Calculated properties

[r2SCAN meta-GGA] AcPuO5 in Immm: me*[100] = 1.4 m₀, effective electron mass in the b direction = 3.4 m₀, conduction-band effective mass along c = 19 m₀
[r2SCAN meta-GGA] Sc2HfAuN in P4/mmm: λ_dip (reflectance) = 670 nm, reflectance at the dip minimum = 38 %